Computed values

Crystal; System; Theory; Remark; Binding energy (positive if bound) relative to 2 separate atoms of interstitial H 4.5 Å into the amorphous Si2N2O (Fermi level at the VBM of Si) [eV]
V_N–2H complex near the Si2N2O/Si(001) interface; 0.2 angstroms inside the silicon from interface 1; r2SCAN; "one site in one model; the defect moves or rebonds away from this site; the passivant doesn't stay bonded at the defect; not checked against measurements"; -1.48